Sr2Ca2SiGe [Imma], +3% biaxial strain in the (001) plane, other dimensions held
functional: WC
reciprocal of the direction-averaged inverse hole effective mass: 0.452 m0

Ga2Al4AsSb5 [Pmm2, orthorhombic]
functional: MS-B86bl
reciprocal of the direction-averaged inverse hole effective mass: 0.152 m0

BiO2 [C2/c], -1.5% biaxial strain in the (100) plane
functional: optB88-vdW
remark: doubtful
reciprocal of the direction-averaged inverse hole effective mass: 3.556 m0

HfSn2S2Se4 [P3m1, trigonal]
functional: LAK
reciprocal of the direction-averaged inverse hole effective mass: 0.633 m0